Ga2Al4P3As3 in Cm, Si substituting for P (site 3 of 3), 1 in 6 / r2SCAN+D3(BJ)-ATM (remark: doubtful) / net spin moment of the cell: 0.000 μB / largest spin moment on one atom: 0.000 μB